[GAM] ordered MgInBr0.5Cl2.5 (I4/mmm) (remark: doubtful: the cell and its end members may not have kept one structure): ΔE_mix vs. Pm-3m MgInCl3 and Pm-3m MgInBr3 = 1.640 meV per atom